{"compound": "Ag2 In1 Y3", "space_group": "P4/mmm, No. 123", "system": "(101) face, 10.3 Å film", "method": "DFT (PBEsol)", "γ_surf [J m⁻²]": 1.32}
{"compound": "ordered InP₀.₆Sb₀.₄", "space_group": "C2, No. 5", "system": "neutral phosphorus monovacancy (V_P) (site 2 of 2), 40-atom cell", "method": "r2SCAN meta-GGA", "average outward relaxation of the first-neighbor shell around the defect [angstrom]": -0.297, "largest displacement of a host atom [angstrom]": 0.595}
{"compound": "Ag2 Co1 Cu3 Ni6 Sn4", "space_group": "Cm, No. 8", "method": "HSE06 hybrid DFT", "mean density of states in a window of roughly ±0.4 eV centred on EF [states/eV per atom]": 0.336, "spin polarization near EF [%]": -4.62, "largest local magnetic moment (spin contribution) [Bohr magnetons]": 1.952}
{"compound": "Al2 Mg3 Pd4", "space_group": "P-3m1, No. 164", "system": "(10-11) face, 10.3 Å film", "method": "SevenNet-0 (machine-learned potential)", "γ_surf [J m⁻²]": 1.32}
{"compound": "In2MnNiO6", "space_group": "P21/c", "system": "(010) surface, 8.0 Å film", "method": "HSE06 hybrid DFT", "electron affinity χ [eV]": 4.67}
{"compound": "Ga1 Ni1 Pt1 Sc1", "space_group": "P6₃mc, No. 186", "system": "(11-20) face, 10.4 Å film", "method": "HSEsol", "mean density of states in a window of roughly ±0.2 eV centred on EF [states/eV per atom]": 0.439}
{"compound": "Ga3 Ti4 V1", "space_group": "I4/mcm, No. 140", "system": "(101) face, 11.0 Å film", "method": "r2SCAN meta-GGA", "remark": "doubtful", "mean nearest-neighbour (NN) spacing [angstrom]": 2.596, "slab thickness between the outermost nuclei [angstrom]": 9.946, "shortest interatomic distance [angstrom]": 2.428}
{"compound": "ordered In₀.₅Ga₀.₅Sb", "space_group": "C222, No. 21", "method": "HSE06 hybrid DFT", "mean density of states in a window of roughly ±0.4 eV centred on EF [states/eV per atom]": 0.367}
{"compound": "Ca1 F6 Ga1 Li1", "space_group": "P312, No. 149", "system": "(11-20) face, 7.6 Å film", "method": "DFT (PBEsol)", "electron affinity χ [eV]": 3.20}
{"compound": "Bi1 Pt1 S1", "space_group": "P2₁3, No. 198", "system": "(001) face, 12.6 Å film", "method": "HSEsol+SOC", "remark": "doubtful: it includes the strain energy of another functional's geometry", "γ_surf [J m⁻²]": 0.42}
{"compound": "ordered Hf₀.₄Zr₀.₆N", "space_group": "I4/mmm, No. 139", "method": "PET-MAD-S 1.6 (machine-learned potential)", "incompressibility [GPa]": 215}
{"compound": "V3Mo5N8", "space_group": "P-3m1", "system": "S substituting for N (next to 3 Mo and 3 V), 1 in 16", "method": "HSE06 hybrid DFT", "mean density of states in a window of roughly ±0.4 eV centred on EF [states/eV per atom]": 0.327}
{"compound": "Al6 Co3 Ni1 Ru2", "space_group": "Pmmm, No. 47", "system": "neutral aluminum monovacancy (V_Al) (next to 6 Al, 4 Co and 4 Ru), 24-atom cell", "method": "HISS", "mean density of states in a window of roughly ±0.4 eV centred on EF [states/eV per atom]": 0.283}
{"compound": "Sc3Al3N2O6", "space_group": "C2/m", "system": "neutral Sc vacancy (6-fold site), 28-atom cell, from the pure elements", "method": "MS0", "remark": "doubtful: it includes the strain energy of another functional's geometry", "energy of formation [eV]": 9.33}
{"compound": "Mg1 O3 V1", "space_group": "Cmcm, No. 63", "system": "nickel substituting for magnesium (Ni_Mg), 1 in 6", "method": "DFT (PBEsol)", "remark": "doubtful: the moment doesn't fit the electron count, so bands are partly filled on this k-mesh", "total magnetic moment per cell [Bohr magnetons]": 6.755, "largest local magnetic moment (spin contribution) [Bohr magnetons]": 1.153}
{"compound": "Mo1 Ru7", "space_group": "P-6m2, No. 187", "system": "(11-20) face, 4.1 Å film", "method": "HISS", "mean density of states in a window of roughly ±0.2 eV centred on EF [states/eV per atom]": 0.485}
{"compound": "Ge", "system": "substitutional palladium (Pd_Ge), 1 in 54", "method": "r2SCAN meta-GGA", "lattice parameter along the a axis [angstrom]": 5.674, "doped-site bond distance d_avg, averaged over the 4 nearest neighbours [angstrom]": 2.419, "relative change in volume per atom [%]": 0.010}
{"compound": "ordered In₀.₂₅Ga₀.₇₅As₀.₂₅Sb₀.₇₅", "space_group": "Pmm2, No. 25", "system": "neutral arsenic monovacancy (V_As), 32-atom cell, from the pure elements", "method": "r2SCAN meta-GGA", "energy of formation [eV]": 2.80}
{"compound": "Ga1 Ti3 Zn2", "space_group": "C2/m, No. 12", "system": "silicon substituting for gallium (Si_Ga), 1 in 6", "method": "BEEF-vdW", "remark": "doubtful: it includes the strain energy of another functional's geometry", "substitution energy [eV]": -0.33}
{"compound": "ordered InP₀.₅Sb₀.₅", "space_group": "Cm, No. 8", "system": "(010) face, 8.8 Å film", "method": "r2SCAN meta-GGA", "ionization potential (IP) [eV]": 5.08}
{"compound": "Sc2Rh6B", "space_group": "Fm-3m", "system": "(111) surface, 4.6 Å film", "method": "HSEsol", "mean density of states in a window of roughly ±0.2 eV centred on EF [states/eV per atom]": 0.618}
{"compound": "ordered Hf₀.₇₅Ti₀.₂₅P", "space_group": "P3m1, No. 156", "system": "(11-20) face, 7.2 Å film", "method": "r2SCAN+SOC", "mean density of states in a window of roughly ±0.2 eV centred on EF [states/eV per atom]": 0.558}
{"compound": "TaZn7", "space_group": "Fm-3m", "system": "neutral O interstitial, 32-atom cell", "method": "r2SCAN meta-GGA", "mean density of states in a window of roughly ±0.4 eV centred on EF [states/eV per atom]": 0.327}
{"compound": "HoMn2Si2", "space_group": "I4/mmm", "system": "(100) surface, 3.8 Å film", "method": "PBEsol+DMFT", "highest long-lived on-site d-electron moment in the paramagnetic (PM) phase [Bohr magnetons]": 2.850, "highest instantaneous on-site magnetic moment of the d electrons [Bohr magnetons]": 3.161}
{"compound": "Ca1 P2 Zr1", "system": "slab model of the (11-20) surface, about 9 Å thick (on the ordered crystal's own axes), with Cd for the outermost Ca", "method": "HSE12s+SOC", "electron affinity χ [eV]": 4.67}
{"compound": "HfSe3", "space_group": "P21/m", "system": "Ru substituting for Hf, 1 in 8", "method": "PBEsol+DMFT", "highest long-lived on-site d-electron moment in the paramagnetic (PM) phase [Bohr magnetons]": 0.023, "highest instantaneous on-site magnetic moment of the d electrons [Bohr magnetons]": 1.395}
{"compound": "Ga2 In1 O6 Sc1", "space_group": "Cm, No. 8", "system": "neutral gallium monovacancy (V_Ga) (4-fold site), 30-atom cell", "method": "PBE0", "calculated largest eigenvalue gap in the neighborhood of the Fermi level [eV]": 3.328, "calculated HOMO-LUMO gap [eV]": 3.328, "total magnetic moment per cell [Bohr magnetons]": 3, "largest local magnetic moment (spin contribution) [Bohr magnetons]": 0.846}
{"compound": "ordered MgZr₀.₅Ti₀.₅", "space_group": "P4mm, No. 99", "system": "(110) face, 4.2 Å film", "method": "HSE06 hybrid DFT", "remark": "doubtful: it includes the strain energy of another functional's geometry", "γ_surf [J m⁻²]": 1.26}
{"compound": "PtNi2Cu3", "space_group": "P-6m2", "system": "(11-20) surface, 3.9 Å film", "method": "PBEsol+DMFT", "highest long-lived on-site d-electron moment in the paramagnetic (PM) phase [Bohr magnetons]": 0.696, "highest instantaneous on-site magnetic moment of the d electrons [Bohr magnetons]": 1.020, "ratio of the quasiparticle effective mass to the band mass": 2.265}
{"compound": "ordered Cd₀.₅Zn₀.₅S₀.₈Se₀.₂", "space_group": "Cm, No. 8", "system": "neutral zinc monovacancy (V_Zn) (site 4 of 5), 40-atom cell, from the pure elements", "method": "DFT (PBEsol)", "remark": "doubtful", "energy of formation [eV]": 3.53}
{"compound": "Au3 Co3 Cu1 Sc2", "space_group": "Cm, No. 8", "method": "PBEsol+DMFT", "calculated VBM–CBM gap [eV]": 0.00}
{"compound": "La5 Ni1 Te2", "space_group": "Pbam, No. 55", "method": "DFT (PBEsol)", "lowest zone-center optical phonon frequency (negative if imaginary) [cm⁻¹]": 31.37}